Crystal  Space group  System  Functional  Remark  Result  experimental value
Cu2O  Pn-3m  P substituting for Cu, 1 in 32  hybrid DFT (HSE06)  -  net magnetic moment of the simulation cell (spin only) 2 μ_B; largest on-site spin moment 0.467 μ_B  -
Pd9AuSn2  P4/mmm, #123  Au_{Sn}^{0} defect, 24-atom cell, from the pure elements  PET-MAD-S 1.6 (machine-learned potential)  -  E_f 1.80 eV  -
SrAu6Ga2  C2/m, #12  Au_{Sr}^{0} defect, 36-atom cell, from the pure elements  hybrid DFT (HSE06)  doubtful: it includes the strain energy of another functional's geometry  E_f 3.60 eV  -
Ru2Rh  P-3m1, #164  C_{i}^{0} defect, 54-atom cell, Rh-rich  DFT (PBEsol)  -  E_f 1.87 eV  -
Pt4Ni4Ga  I4/mmm, #139  (100) facet, 7.8 Å film  hybrid DFT (HSE06)  doubtful: the cells may be in different spin or electronic states, so their differences needn't come from the stated change  near-Fermi-level density of states (DOS, window half-width ≈ 0.2 eV) 0.310 states/eV per atom; near-EF spin polarization -4.05 %; largest on-site spin moment 1.240 μ_B  -
LaIrSn3  I4mm, #107  (100) facet, 4.8 Å film  DFT (PBEsol)  -  workfunction 4.05 eV  -
Sc4CuAg5  Cmmm, #65  -  DFT (r2SCAN)  -  near-Fermi-level density of states (DOS, window half-width ≈ 0.4 eV) 0.633 states/eV per atom; enthalpy of mixing ΔH_mix from the I4/mmm end members Sc2Ag3 and Sc2Cu3 13.62 meV atom⁻¹  -
In2Ga2AlAs5  I-4m2  (100) surface, 8.2 Å film  DFT (r2SCAN)  -  IP 5.19 eV  -
NbMoN  P4/nmm, #129  (100) facet, 10.8 Å film  hybrid DFT (HSE06)  -  near-Fermi-level density of states (DOS, window half-width ≈ 0.2 eV) 0.381 states/eV per atom  -
Sc2InGa2N5  C2/m, #12  (010) facet, 9.0 Å film  DFT (PBEsol)  -  electron affinity χ 2.70 eV  -
Ta2Co3Au2  R-3m, #166  (0001) facet, 19.9 Å film  hybrid DFT (HSE06)  doubtful: the cells may be in different spin or electronic states, so their differences needn't come from the stated change  workfunction 5.15 eV  -
NiGa2Al  Cmcm, #63  -  PET-OMat-S (machine-learned potential)  -  formation enthalpy -0.26 eV/atom  -
elemental selenium  Pm-3m, #221  -  DFT (PBEsol)  -  bulk modulus K 83 GPa  Se (P3121): bulk modulus = 8.3 GPa (298 K)
Ta4IrCo  P4/mcc, #124  (101) facet, 9.8 Å film  HISS  -  near-Fermi-level density of states (DOS, window half-width ≈ 0.2 eV) 0.697 states/eV per atom  -
La6NiSn2  Fm-3m, #225  (111) facet, 17.6 Å film  hybrid DFT (HSE06)  doubtful: it includes the strain energy of another functional's geometry  specific surface energy 0.64 J m-2  -
Ca3SiO4Br2  P-1, #2  (010) facet, 14.6 Å film  GAM  -  computed Eg (direct) 3.958 eV  -